Simulation summary

orthorhombic AgZn5 (space group Cmmm, No. 65)
functional: HSE06
density of states within about 0.2 eV of the Fermi energy: 0.274 states/eV per atom

tetragonal Ag2Ir5 (space group I4/mmm, No. 139)
functional: PET-OMat-S (machine-learned potential)
bulk modulus B: 210 GPa

tetragonal MnAgIn2Te4 (space group I-42m, No. 121)
functional: PET-OMat-S (machine-learned potential)
formation energy from the elements: -0.2 eV atom⁻¹

cubic RhCoAl2 (space group Pm-3m, No. 221)
functional: WC
density of states within about 0.4 eV of the Fermi energy: 0.376 states/eV per atom
DOS spin polarization near E_F: 7.97 %
maximum site-projected spin moment: 0.340 Bohr magnetons